DFT results

Crystal, Space group, Theory, Tc 4d orbital occupancy per atom, Occupied Tc 4d band centre relative to the VBM [eV], H 1s orbital occupancy per atom, Occupied H 1s band centre relative to the VBM [eV], C 2p orbital occupancy per atom, Occupied C 2p band centre relative to the VBM [eV]
TcH3C2O2Cl2, P-1, r²SCAN+rVV10, 5.3, -3.02, 0.6, -4.80, 2.4, -5.19